## low-density amorphous InGaZnO4 (4.75 g/cm³), 96 O atoms, non-defective cell, melt-quench realization 8
HSE06 on r2SCAN geometries results
remark: such values missed their lab check; a learned potential made the glass
mean size of the quadrupole coupling C_Q of ¹⁷O (over all): 4.62 MHz
mean size of the quadrupole coupling C_Q of ¹⁷O (over the 74 bonded to 3 metals): 5.09 MHz
mean size of the quadrupole coupling C_Q of ¹⁷O (over the 22 bonded to 4 metals): 3.05 MHz